Calculated properties

We ran r²SCAN on an O atom (bonded to 2 In and 1 Ga; 2.79 Å from the defect) at interstitial H (charge -1; as H on metal; nearest metals In at 1.7 Å, Ga at 2.9 Å, In at 2.9 Å, Ga at 3.4 Å and Ga at 3.5 Å) in low-density amorphous InGaZnO4 (5.53 g/cm³) (remark: such values missed their lab check; a learned potential made the glass; usually not the lowest form at this charge; includes a lasting rearrangement of the glass) and found that its nuclear quadrupole coupling constant C_Q of ¹⁷O is 4.08 MHz and its quadrupolar asymmetry is 0.20.
When an O atom (bonded to 4 Zn; to 3 Zn without the defect; 3.11 Å from the defect) at an O vacancy holding two H (charge 0; as two H on metals; the missing O was bonded to 1 Ga and 3 Zn; nearest metals Zn at 2.0 Å, Zn at 2.1 Å, Ga at 2.6 Å, Zn at 2.8 Å and Zn at 3.3 Å) in amorphous In-Ga-Zn oxide (In:Ga:Zn = 1:3:6) is calculated with LAK on r²SCAN geometries (remark: such values missed their lab check; a learned potential made the glass), the nuclear quadrupole coupling constant C_Q of ¹⁷O is -2.72 MHz.
When an O atom (bonded to 3 In; to 4 In without the defect; 1.53 Å from the defect) at interstitial H (charge +1; as a hydroxyl; nearest metals Zn at 2.3 Å, Zn at 2.3 Å, Zn at 2.5 Å, In at 2.6 Å and In at 2.7 Å) in In-Ga-Zn oxide (amorphous, 3:1:2 metal atomic ratio) is calculated with r²SCAN (remark: such values missed their lab check; a learned potential made the glass; the sign means little, as η is near 1), the nuclear quadrupole coupling constant C_Q of ¹⁷O is 2.77 MHz and the quadrupolar asymmetry is 0.90.
We ran LAK on r²SCAN geometries on an O atom (bonded to 3 Ga; 3.02 Å from the defect) at an O vacancy (charge +2; the missing O was bonded to 3 Ga; nearest metals Ga at 2.2 Å, Ga at 2.4 Å, Ga at 2.7 Å, Ga at 3.4 Å and Ga at 3.5 Å) in amorphous Ga2O3 (remark: such values missed their lab check; a learned potential made the glass) and found that its nuclear quadrupole coupling constant C_Q of ¹⁷O is 4.64 MHz.
We ran r²SCAN on an O atom (bonded to 4 In; to 3 In without the defect; 3.56 Å from the defect) at an O vacancy (charge 0; the missing O was bonded to 2 In and 1 Zn; nearest metals In at 1.7 Å, In at 1.9 Å, Zn at 2.1 Å, In at 3.4 Å and In at 3.5 Å) in In-Ga-Zn oxide (amorphous, 10:1:1 metal atomic ratio) (remark: such values missed their lab check; a learned potential made the glass; it may ionize in a larger cell) and found that its nuclear quadrupole coupling constant C_Q of ¹⁷O is 4.86 MHz and its quadrupolar asymmetry is 0.69.
When an O atom (bonded to 3 In and 1 Ga at 1.93 to 2.22 Å) in amorphous In-Ga oxide (In:Ga = 3:1) (defect-free, quenched sample 3) is calculated with HSE06 on r²SCAN geometries (remark: such values missed their lab check; a learned potential made the glass), the nuclear quadrupole coupling constant C_Q of ¹⁷O is -3.66 MHz.
We ran r²SCAN on an O atom (bonded to 4 In; 3.05 Å from the defect) at an O vacancy holding two H (charge 0; as two H on metals; the missing O was bonded to 4 In; nearest metals In at 2.0 Å, In at 2.2 Å, In at 2.3 Å, In at 2.6 Å and In at 3.7 Å) in amorphous In2O3 (remark: such values missed their lab check; a learned potential made the glass) and found that its nuclear quadrupole coupling constant C_Q of ¹⁷O is -2.10 MHz and its quadrupolar asymmetry is 0.30.
When an O atom (bonded to 3 In and 1 Zn; 3.41 Å from the defect) at an O vacancy holding two H (charge 0; as two H on metals; the missing O was bonded to 4 In; nearest metals In at 2.1 Å, In at 2.2 Å, In at 2.6 Å, In at 2.6 Å and In at 3.3 Å) in amorphous In-Ga-Zn oxide (In:Ga:Zn = 4:2:3) is calculated with r²SCAN (remark: such values missed their lab check; a learned potential made the glass; the sign means little, as η is near 1), the nuclear quadrupole coupling constant C_Q of ¹⁷O is 2.25 MHz and the quadrupolar asymmetry is 0.93.
We ran r²SCAN on an O atom (bonded to 3 Ga; 2.56 Å from the defect) at interstitial H (charge -1; as H on metal; nearest metals Ga at 1.7 Å, Ga at 2.0 Å, Ga at 2.2 Å, Ga at 2.7 Å and Ga at 2.9 Å) in a-Ga-Zn-O (cation ratio Ga:Zn = 5:1) (remark: such values missed their lab check; a learned potential made the glass; usually not the lowest form at this charge) and found that its nuclear quadrupole coupling constant C_Q of ¹⁷O is 6.36 MHz and its quadrupolar asymmetry is 0.34.
We ran r²SCAN on an O atom (bonded to 1 In and 2 Ga at 1.81 to 2.09 Å) in amorphous In-Ga-Zn oxide (In:Ga:Zn = 2:2:1) (defect-free, quenched sample 1) (remark: such values missed their lab check; a learned potential made the glass) and found that its nuclear quadrupole coupling constant C_Q of ¹⁷O is 3.31 MHz and its quadrupolar asymmetry is 0.66.
When an O atom (bonded to 2 In and 1 Ga; 2.68 Å from the defect) at an O vacancy holding two H (charge +2; as one H on metal and a hydroxyl; the missing O was bonded to 3 In and 1 Ga; nearest metals In at 2.2 Å, In at 2.2 Å, In at 2.3 Å, Ga at 2.4 Å and In at 3.1 Å) in In-Ga-Zn oxide (amorphous, 4:1:1 metal atomic ratio) is calculated with r²SCAN (remark: such values missed their lab check; a learned potential made the glass), the nuclear quadrupole coupling constant C_Q of ¹⁷O is 5.31 MHz and the quadrupolar asymmetry is 0.59.
We ran HSE06 on r²SCAN geometries on an O atom (bonded to 1 In and 2 Ga at 1.85 to 2.06 Å) in In-Ga-Zn oxide (amorphous, 1:2:1 metal atomic ratio) (defect-free quenched configuration #2) (remark: such values missed their lab check; a learned potential made the glass) and found that its nuclear quadrupole coupling constant C_Q of ¹⁷O is 6.35 MHz.
When an O atom (bonded to 4 In at 2.17 to 2.48 Å) in a-In-Zn-O (cation ratio In:Zn = 5:1) (defect-free quenched configuration #1) is calculated with r²SCAN (remark: such values missed their lab check; a learned potential made the glass), the nuclear quadrupole coupling constant C_Q of ¹⁷O is -1.95 MHz and the quadrupolar asymmetry is 0.38.
When an O atom (bonded to 1 In, 1 Ga and 1 Zn at 1.86 to 2.07 Å) in In-Ga-Zn oxide (amorphous, 1:3:2 metal atomic ratio) (defect-free quenched configuration #3) is calculated with HSE06 on r²SCAN geometries (remark: such values missed their lab check; a learned potential made the glass), the nuclear quadrupole coupling constant C_Q of ¹⁷O is 6.18 MHz.
We ran LAK on r²SCAN geometries on an O atom (bonded to 1 In and 3 Zn; 3.07 Å from the defect) at an O vacancy holding one H (charge -1; as H on metal; the missing O was bonded to 2 In, 1 Ga and 1 Zn; nearest metals In at 2.1 Å, Zn at 2.1 Å, Ga at 2.1 Å, In at 2.2 Å and Zn at 3.3 Å) in In-Ga-Zn oxide (amorphous, 2:1:3 metal atomic ratio) (remark: such values missed their lab check; a learned potential made the glass; metals trap two of the electrons, and in HSE06 such forms are almost never as stable as charge +1; includes a lasting rearrangement of the glass) and found that its nuclear quadrupole coupling constant C_Q of ¹⁷O is 1.66 MHz.
We ran LAK on r²SCAN geometries on an O atom (bonded to 1 In and 2 Zn; to 1 In and 3 Zn without the defect; 2.75 Å from the defect) at interstitial H (charge -1; as H on metal; nearest metals Zn at 1.6 Å, In at 1.9 Å, Zn at 2.4 Å, Zn at 2.7 Å and In at 2.8 Å) in amorphous In-Zn oxide (In:Zn = 1:1) (remark: such values missed their lab check; a learned potential made the glass; usually not the lowest form at this charge) and found that its nuclear quadrupole coupling constant C_Q of ¹⁷O is -3.64 MHz.